## monoclinic Y3LuO6 (No. 8)
MACE-MPA-0 (machine-learned potential) results
bulk modulus: 148 GPa

## rhombohedral ordered Hf0.6Zr0.4C (No. 166)
PET-OMAD-S (machine-learned potential) results
bulk modulus: 225 GPa

## monoclinic ScYAlN3 (No. 9)
PET-OMAD-S (machine-learned potential) results
bulk modulus: 145 GPa

## monoclinic Ti4Nb2C3N3 (No. 6)
PET-OMAD-S (machine-learned potential) results
bulk modulus: 261 GPa

## monoclinic NiAl2In (No. 10)
PET-OMat-S (machine-learned potential) results
bulk modulus: 87 GPa

## rhombohedral Al5Ga3B2As10 (No. 160)
PET-OMat-S (machine-learned potential) results
bulk modulus: 70 GPa

## cubic ordered Mg0.25Zn0.75O (No. 215)
rigid-ion Morse (force field) results
bulk modulus: 143 GPa

## GaAs
DFT-PBE results
bulk modulus: 60 GPa
measured: bulk modulus 75.5 GPa (300 K, adiabatic)

## monoclinic Al4SiO8 (No. 12)
rigid-ion Morse (force field) results
bulk modulus: 203 GPa
measured: Al4SiO8 (mullite, Pbam): bulk modulus 167.5 GPa (single crystal, 298 K, derived from single-crystal elastic constants, resonant ultrasound spectroscopy)

## tetragonal Si2GeC (No. 115)
PET-MAD-S 1.6 (machine-learned potential) results
bulk modulus: 124 GPa

## ScIn2Cu3O6 (C2/m)
MACE-MPA-0+D3(BJ) (machine-learned potential) results
bulk modulus: 127 GPa

## cubic Ca6SiGeN2 (No. 225)
PET-OMat-S (machine-learned potential) results
bulk modulus: 54 GPa

## monoclinic ordered NiGe0.5Si0.5 (No. 11)
SevenNet-0 (machine-learned potential) results
bulk modulus: 147 GPa

## Ru2Co4PtGe2Si2 (P3m1)
MACE-MPA-0 (machine-learned potential) results
bulk modulus: 192 GPa

## cubic perovskite CsCdF3 (No. 221)
DFT-PBE results
bulk modulus: 54 GPa
measured: bulk modulus 63.31 GPa (perovskite (cubic), 298 K, adiabatic, ultrasonic pulse)

## triclinic TiGeSi2N4O2 (No. 1)
SevenNet-l3i5 (machine-learned potential) results
bulk modulus: 94 GPa